Calculated properties

crystal & symmetry & case & method & result \\
\hline
AlCr(BO$_{3}$)$_{2}$ & R$\bar{3}$, No. 148 & temperature: 300, grain: 20, mass of: B, mass: 27.0 & Boltzmann equation in r2SCAN, with B's mass set to 27 & mean relative phonon linewidth at 300 K (BTE, r2SCAN, one element's mass changed) 0.59 %; share of κ$_{lat}$ due to interband phonon tunnelling at 300 K (r2SCAN, Boltzmann equation, mass substitution on one element) 0.86 %; 4-phonon to total scattering rate ratio τ$_{4ph}$⁻¹/τ$_{tot}$⁻¹ for heat-carrying modes with one element's mass rescaled (phonon BTE, r2SCAN, 300 K) 1.8 %; Λ$_{50}$ at 300 K (phonon BTE, r2SCAN, mass of one element changed) 54.7 nm \\
SrCaCo$_{2}$N$_{2}$ & P4/mmm, No. 123 & temperature: 300, mass of: Ca, mass: 87.6 & Boltzmann equation in r2SCAN, with Ca's mass set to 87.6 & mean relative phonon linewidth at 300 K (BTE, r2SCAN, one element's mass changed) 1.26 %; share of κ$_{lat}$ due to interband phonon tunnelling at 300 K (r2SCAN, Boltzmann equation, mass substitution on one element) 0.85 %; 4-phonon to total scattering rate ratio τ$_{4ph}$⁻¹/τ$_{tot}$⁻¹ for heat-carrying modes with one element's mass rescaled (phonon BTE, r2SCAN, 300 K) 15.8 %; Λ$_{50}$ at 300 K (phonon BTE, r2SCAN, mass of one element changed) 31.9 nm \\
CsHgInSe3 & C2/c & temperature: 300, mass of: In, mass: 69.7 & Boltzmann equation in r2SCAN+rVV10, with In's mass set to 69.7 & mean relative phonon linewidth at 300 K (BTE, r2SCAN, one element's mass changed) 9.80 % \\
Sr$_{3}$Zn$_{3}$Sb$_{4}$ & I$\bar{4}$3d, No. 220 & temperature: 300, mass of: Sr, mass: 40.1 & Boltzmann equation in r2SCAN, with Sr's mass set to 40.1 & mean relative phonon linewidth at 300 K (BTE, r2SCAN, one element's mass changed) 2.51 % \\
Cr$_{4}$Ga & R$\bar{3}$m, No. 166 & temperature: 300, mass of: Ga, mass: 27.0 & Boltzmann equation in r2SCAN, with Ga's mass set to 27 & mean relative phonon linewidth at 300 K (BTE, r2SCAN, one element's mass changed) 0.20 %; share of κ$_{lat}$ due to interband phonon tunnelling at 300 K (r2SCAN, Boltzmann equation, mass substitution on one element) 0.00 %; 4-phonon to total scattering rate ratio τ$_{4ph}$⁻¹/τ$_{tot}$⁻¹ for heat-carrying modes with one element's mass rescaled (phonon BTE, r2SCAN, 300 K) 6.0 %; Λ$_{50}$ at 300 K (phonon BTE, r2SCAN, mass of one element changed) 46.4 nm \\
GdYAl$_{2}$O$_{6}$ & Pmn2$_{1}$, No. 31 & temperature: 300, mass of: Y, mass: 157.2 & Boltzmann equation in r2SCAN, with Y's mass set to 157.2 & mean relative phonon linewidth at 300 K (BTE, r2SCAN, one element's mass changed) 1.74 %; share of κ$_{lat}$ due to interband phonon tunnelling at 300 K (r2SCAN, Boltzmann equation, mass substitution on one element) 6.43 %; 4-phonon to total scattering rate ratio τ$_{4ph}$⁻¹/τ$_{tot}$⁻¹ for heat-carrying modes with one element's mass rescaled (phonon BTE, r2SCAN, 300 K) 4.4 %; Λ$_{50}$ at 300 K (phonon BTE, r2SCAN, mass of one element changed) 93.5 nm \\
AuCsMn$_{3}$Te$_{4}$ & Ima2 & temperature: 300, mass of: Au, mass: 107.9 & Boltzmann equation in r2SCAN+rVV10, with Au's mass set to 107.9 & mean relative phonon linewidth at 300 K (BTE, r2SCAN, one element's mass changed) 15.46 % \\
NiPtSe2Br2 & P-3m1 & temperature: 300, mass of: Ni, mass: 193.2 & Boltzmann equation in r2SCAN+rVV10, with Ni's mass set to 193.2 & mean relative phonon linewidth at 300 K (BTE, r2SCAN, one element's mass changed) 0.92 %; share of κ$_{lat}$ due to interband phonon tunnelling at 300 K (r2SCAN, Boltzmann equation, mass substitution on one element) 0.51 %; 4-phonon to total scattering rate ratio τ$_{4ph}$⁻¹/τ$_{tot}$⁻¹ for heat-carrying modes with one element's mass rescaled (phonon BTE, r2SCAN, 300 K) 8.9 %; Λ$_{50}$ at 300 K (phonon BTE, r2SCAN, mass of one element changed) 88.2 nm \\